tetragonal Zr₂Rh₄Pt₂B [I4/mmm] | r2SCAN | real part of the dielectric constant at a wavelength of 633 nm 11 | dielectric loss factor ε″ at 633 nm wavelength 23
Ag2Pd(SO4)2 [P-1] | r2SCAN | ⟨V_Bader⟩(Ag) 20.0 Å3 | ⟨V_Bader⟩(Pd) 18.7 Å3 | ⟨V_Bader⟩(S) 3.6 Å3 | ⟨V_Bader⟩(O) 14.3 Å3